Computed values

interstitial H at the metastable form of the coincidence interface of tetragonal MoSi2(110) with O-terminated α-quartz SiO2(0001), most stable site, one solute atom per 1.59 nm², matched at 9:7 surface cells, rotated by 19°, SiO2 strained by 4.4% and 4%
functional: r2SCAN
remark: an idealized interface, with no sites tried inside the SiO2; the partner has distorted; the clean interface may be only metastable; the host has moments that may be an artifact
nearest Si neighbour distance from the H solute: 1.69 angstrom
nearest Mo neighbour distance from the H solute: 1.84 angstrom
Q_Bader(H solute): -0.60 e
Voronoi atomic volume of segregated H: 14.0 Å^3